DFT results

compound; symmetry; system; functional; remark; result
stannite Cu2CdSiTe4; -; +2.4% [110] uniaxial strain, lateral dimensions fixed; GGA-PBEsol; -; ΔE vs. the undeformed cell 3.507 meV atom⁻¹
Al2NP; R3m; (0001) plane strained biaxially by -1.2%; PET-OMat-S+D3(BJ) (machine-learned potential); -; "ΔE vs. the undeformed cell 3.006 meV atom⁻¹; average in-plane stress (tensile positive) -2.680 GPa"
monoclinic cobalt monogermanide; -; (001) plane strained biaxially by +2.4%; PET-OMAD-S (machine-learned potential); -; "ΔE vs. the undeformed cell 13.68 meV atom⁻¹; average in-plane stress (tensile positive) 6.808 GPa"
V7WCN5; Amm2; +5.4% shear strain between [100] and [010]; SevenNet-0 (machine-learned potential); -; "ΔE vs. the undeformed cell 10.85 meV atom⁻¹; shearing stress 6.588 GPa"
scandium orthoaluminate (ScAlO3); R3m; +2% [11-20] uniaxial strain, lateral dimensions fixed; rigid-ion Morse (force field); -; "ΔE vs. the undeformed cell 4.301 meV atom⁻¹; σ (uniaxial, tension positive) 6.541 GPa"
HfZr3O8; C2/m; -1.5% [010] uniaxial strain; GGA-PBEsol; -; "ΔE vs. the undeformed cell 3.411 meV atom⁻¹; σ (uniaxial, tension positive) -5.645 GPa"
hafnium dioxide (HfO2); P-3m1; +3.6% shear deformation between [11-20] and [0001]; PBE+D3(BJ); -; "ΔE vs. the undeformed cell 0.204 meV atom⁻¹; shearing stress 0.113 GPa"
nickel disilicide (NiSi2); Fm-3m; -2.4% [001] uniaxial strain; GFN1-xTB (tight binding); -; "ΔE vs. the undeformed cell -0.228 meV atom⁻¹; σ (uniaxial, tension positive) -0.081 GPa"
rock-salt zirconium(III) nitride; Fm-3m; +0.75% [001] uniaxial strain; MACE-MPA-0 (machine-learned potential); -; "ΔE vs. the undeformed cell 0.882 meV atom⁻¹; σ (uniaxial, tension positive) 3.023 GPa"
Hg; P6/mmm; -0.8% uniaxial strain along [0001]; GGA-PBE; -; "ΔE vs. the undeformed cell 0.179 meV atom⁻¹; σ (uniaxial, tension positive) -0.171 GPa"
RbKSn2O3; R-3m; +1% biaxial strain in the (0001) plane, other dimensions held; SevenNet-0+D3(BJ) (machine-learned potential); -; "ΔE vs. the undeformed cell 1.258 meV atom⁻¹; average in-plane stress (tensile positive) 0.900 GPa"
Mo7W; Im-3m; -1% [001] uniaxial strain; EAM (force field); -; "ΔE vs. the undeformed cell 1.852 meV atom⁻¹; σ (uniaxial, tension positive) -3.773 GPa"
NbW2Ta; P2/m; ε_biax = -2.4% in the (001) plane, all other strains zero; r²SCAN; doubtful; ΔE vs. the undeformed cell 35.58 meV atom⁻¹
GeSn5N8; Pm; +2% biaxial strain in the (001) plane; GGA-PBE; -; "ΔE vs. the undeformed cell 5.912 meV atom⁻¹; average in-plane stress (tensile positive) 2.860 GPa"
Sn2PtS3Se3; Cm; +2.4% biaxial strain in the (001) plane, other dimensions held; optB88-vdW; -; "ΔE vs. the undeformed cell 12.86 meV atom⁻¹; average in-plane stress (tensile positive) 3.432 GPa"
GeSi2C2Sn; P3m1; -0.8% [11-20] uniaxial strain; SevenNet-0 (machine-learned potential); -; "ΔE vs. the undeformed cell 0.386 meV atom⁻¹; σ (uniaxial, tension positive) -1.019 GPa"
MoCrC2; P63/mmc; ε_biax = -3% in the (0001) plane, all other strains zero; PET-OMat-S (machine-learned potential); -; "ΔE vs. the undeformed cell 42.28 meV atom⁻¹; average in-plane stress (tensile positive) -25.61 GPa"
AuBiNb2O6; Pmm2; ε_biax = -4.5% in the (100) plane, all other strains zero; GGA-PBEsol; -; "ΔE vs. the undeformed cell 38.28 meV atom⁻¹; average in-plane stress (tensile positive) -11.49 GPa"
InAlPAs; Pmm2; (001) plane strained biaxially by -1.5%; GGA-PBEsol; -; "ΔE vs. the undeformed cell 3.269 meV atom⁻¹; average in-plane stress (tensile positive) -1.498 GPa"
SnGe2; P-6m2; ε_biax = +2% in the (0001) plane, all other strains zero; GGA-PBE; -; "ΔE vs. the undeformed cell 7.573 meV atom⁻¹; average in-plane stress (tensile positive) 2.219 GPa"
Cd2HgSeTe2; P3m1; ε_biax = +1.5% in the (0001) plane, all other strains zero; Stillinger-Weber (force field); -; "ΔE vs. the undeformed cell 4.688 meV atom⁻¹; average in-plane stress (tensile positive) 1.520 GPa"
Si4CGe3; Amm2; +1.6% [010] uniaxial strain; GGA-PBEsol; -; "ΔE vs. the undeformed cell 2.279 meV atom⁻¹; σ (uniaxial, tension positive) 2.461 GPa"
cobalt monoaluminide (CoAl); P213; ε_biax = +4.5% in the (111) plane, all other strains zero; GGA-PBEsol; doubtful; ΔE vs. the undeformed cell 53.56 meV atom⁻¹
hcp elemental ruthenium; P63/mmc; (10-10) plane strained biaxially by -1.5%; GFN1-xTB (tight binding); -; "ΔE vs. the undeformed cell 10.32 meV atom⁻¹; average in-plane stress (tensile positive) -8.196 GPa"